| Compound | Symmetry | Theory | Result |
|---|---|---|---|
| Sr2GaSn | Amm2 | r²SCAN | Ga 4s orbital occupancy per atom 1.5; normalized first moment of the occupied Ga 4s projected density of states about EF -5.69 eV; Ga 4p orbital occupancy per atom 2.8; normalized first moment of the occupied Ga 4p projected density of states about EF -1.41 eV; Sn 5s orbital occupancy per atom 1.5; normalized first moment of the occupied Sn 5s projected density of states about EF -6.96 eV |
| tetragonal GaPd2La5 | I4/mcm, tetragonal | r²SCAN | La 5d orbital occupancy per atom 2.1; normalized first moment of the occupied La 5d projected density of states about EF -1.57 eV; La 4f orbital occupancy per atom 0.1; normalized first moment of the occupied La 4f projected density of states about EF -1.44 eV; Pd 4d orbital occupancy per atom 9.2; normalized first moment of the occupied Pd 4d projected density of states about EF -3.52 eV |
| monoclinic Sn4Au2Y3 | C2/m, monoclinic | r²SCAN | Sn 5p orbital occupancy per atom 3.0; normalized first moment of the occupied Sn 5p projected density of states about EF -3.01 eV |
| trigonal SnMnF6 | P312, trigonal | r²SCAN+U | F 2p orbital occupancy per atom 5.6; band center ε_2p − E_VBM of occupied F states -4.02 eV |